Calculations on a Zn atom (neighbours O at 1.91, 1.96, 1.96 and 2.19 Å; nearest metal Ga at 2.69 Å; 2.92 Å from the defect) at an O vacancy (charge +1; the missing O was bonded to 1 In, 1 Ga and 2 Zn; nearest metals Zn at 2.1 Å, Ga at 2.2 Å, In at 2.4 Å, Zn at 2.9 Å and Zn at 2.9 Å) in a-InGaZnO4 (low density, 4.75 g/cc) with HSE06 on r²SCAN geometries (remark: a learned potential made the glass; this form is never the stable one in HSE06) yield a s-projected atomic spin population (PAW sphere) of 0.004 electrons, a p-orbital spin population in the atom's PAW sphere of 0.004 electrons and a d component of the site-projected spin magnetisation (PAW sphere) of 0.002 electrons.